First-principles data

We ran r2SCAN on Y7Pd8PtBi8 (R3m) and found that its crystal density is 9.29 g/cm³, its decomposition energy ΔEd (compound minus competing phases) is 92 meV atom⁻¹, its cohesive energy of the solid is 4.44 eV atom⁻¹ and its total density of states (TDOS) at EF is 0.26 per eV per atom.

As measured, Cd4GeSe6 (Cc) has a density of 5.75 g/cm³ (monoclinic, calculated from X-ray cell). We ran r2SCAN+rVV10 on Cd₄GeSe₆ (Cc) and found that its crystal density is 5.69 g/cm³, its decomposition energy ΔEd (compound minus competing phases) is 1 meV atom⁻¹ and its cohesive energy of the solid is 2.94 eV atom⁻¹.

We ran r2SCAN+rVV10 on Sb2AsSe (Cm) and found that its crystal density is 6.33 g/cm³, its decomposition energy ΔEd (compound minus competing phases) is 118 meV atom⁻¹, its cohesive energy of the solid is 2.85 eV atom⁻¹ and its total density of states (TDOS) at EF is 0.31 per eV per atom.

We ran r2SCAN on β-Pd₃Nb and found that its crystal density is 11.20 g/cm³, its decomposition energy ΔEd (compound minus competing phases) is -45 meV atom⁻¹, its cohesive energy of the solid is 5.12 eV atom⁻¹ and its total density of states (TDOS) at EF is 0.40 per eV per atom.

We ran r2SCAN on W₃B₂ (I4₁/amd) and found that its crystal density is 16.59 g/cm³, its decomposition energy ΔEd (compound minus competing phases) is 28 meV atom⁻¹, its cohesive energy of the solid is 7.54 eV atom⁻¹ and its total density of states (TDOS) at EF is 0.46 per eV per atom.

We ran r2SCAN on Sr2Bi2S5 (P-3m1) and found that its crystal density is 5.07 g/cm³, its decomposition energy ΔEd (compound minus competing phases) is 53 meV atom⁻¹ and its cohesive energy of the solid is 3.84 eV atom⁻¹.

Experiment gives Nb4Sr5O15 (phase not stated) a density of 5.49 g/cm³ (from XRD lattice parameters). When Nb₄Sr₅O₁₅ (P-3m1) is calculated with r2SCAN+rVV10, the crystal density is 5.51 g/cm³, the decomposition energy ΔEd (compound minus competing phases) is 15 meV atom⁻¹ and the cohesive energy of the solid is 6.58 eV atom⁻¹.

When Ga₄TeSe₃ (Cm) is calculated with r2SCAN+rVV10, the crystal density is 5.12 g/cm³, the decomposition energy ΔEd (compound minus competing phases) is 13 meV atom⁻¹ and the cohesive energy of the solid is 3.44 eV atom⁻¹.

We ran r2SCAN on Ta₂LaN₄ (Cmcm) and found that its crystal density is 10.62 g/cm³, its cohesive energy of the solid is 7.04 eV atom⁻¹ and its total density of states (TDOS) at EF is 0.185 per eV per atom.

When FeMnZr (Amm2) is calculated with r2SCAN, the crystal density is 7.15 g/cm³, the decomposition energy ΔEd (compound minus competing phases) is 43 meV atom⁻¹, the cohesive energy of the solid is 4.67 eV atom⁻¹ and the total density of states (TDOS) at EF is 0.60 per eV per atom.

Experimentally, Na2MoO4 (Fd-3m) has a density of 3.6 g/cm³ (cubic, H1_1 type). When Na2MoO4 (Fd-3m) is calculated with r2SCAN, the crystal density is 3.69 g/cm³, the decomposition energy ΔEd (compound minus competing phases) is -101 meV atom⁻¹ and the cohesive energy of the solid is 4.97 eV atom⁻¹.

Experiment gives SnGaCuSe4 (tetragonal) a density of 5.49 g/cm³ (experimental). We ran r2SCAN+rVV10 on SnGaCuSe₄ (I-4) and found that its crystal density is 5.49 g/cm³, its decomposition energy ΔEd (compound minus competing phases) is 12 meV atom⁻¹ and its cohesive energy of the solid is 3.56 eV atom⁻¹.

We ran r2SCAN+U on Cu₂VO₇As (Cm) and found that its crystal density is 4.44 g/cm³ and its decomposition energy ΔEd (compound minus competing phases) is 9 meV atom⁻¹.

When Ga₂Ba₃O₆ (C2/c) is calculated with r2SCAN, the crystal density is 5.82 g/cm³, the decomposition energy ΔEd (compound minus competing phases) is 28 meV atom⁻¹ and the cohesive energy of the solid is 5.21 eV atom⁻¹.

We ran r2SCAN on TaSc₃O₇ (Amm2) and found that its crystal density is 5.57 g/cm³, its decomposition energy ΔEd (compound minus competing phases) is 136 meV atom⁻¹ and its cohesive energy of the solid is 7.15 eV atom⁻¹.

When OsMn (Pmma) is calculated with r2SCAN, the crystal density is 15.15 g/cm³, the decomposition energy ΔEd (compound minus competing phases) is 48 meV atom⁻¹, the cohesive energy of the solid is 5.73 eV atom⁻¹ and the total density of states (TDOS) at EF is 0.66 per eV per atom.

When zircon-type gadolinium chromate(V) is calculated with r2SCAN, the crystal density is 5.57 g/cm³, the decomposition energy ΔEd (compound minus competing phases) is -14 meV atom⁻¹ and the cohesive energy of the solid is 5.94 eV atom⁻¹.

We ran r2SCAN on Er6Ni12Al18N (Amm2) (no spin) and found that its crystal density is 6.54 g/cm³ and its total density of states (TDOS) at EF is 0.35 per eV per atom.

When CrTe5 (P2/m) is calculated with r2SCAN+rVV10, the crystal density is 6.54 g/cm³, the decomposition energy ΔEd (compound minus competing phases) is 50 meV atom⁻¹, the cohesive energy of the solid is 2.85 eV atom⁻¹ and the total density of states (TDOS) at EF is 0.22 per eV per atom.

When Nb₃₂Mg₁₅CaO₉₆ (C2) is calculated with r2SCAN, the crystal density is 4.95 g/cm³, the decomposition energy ΔEd (compound minus competing phases) is 4 meV atom⁻¹ and the cohesive energy of the solid is 6.51 eV atom⁻¹.

We ran r2SCAN on Hf₃Sc₂N₄ (P-3m1) and found that its crystal density is 9.85 g/cm³, its decomposition energy ΔEd (compound minus competing phases) is 11 meV atom⁻¹, its cohesive energy of the solid is 7.06 eV atom⁻¹ and its total density of states (TDOS) at EF is 0.34 per eV per atom.

We ran HSEsol on Sn₈Be₇MgSb₁₆ (I-4) and found that its crystal density is 5.54 g/cm³ and its decomposition energy ΔEd (compound minus competing phases) is 15 meV atom⁻¹.

We ran r2SCAN on CaFeO2 (P-421m) and found that its crystal density is 4.26 g/cm³, its decomposition energy ΔEd (compound minus competing phases) is 75 meV atom⁻¹ and its cohesive energy of the solid is 5.39 eV atom⁻¹.

We ran r2SCAN+rVV10 on SnIn₂ZnO₆ (Ibca) and found that its crystal density is 6.90 g/cm³, its decomposition energy ΔEd (compound minus competing phases) is 27 meV atom⁻¹ and its cohesive energy of the solid is 4.60 eV atom⁻¹.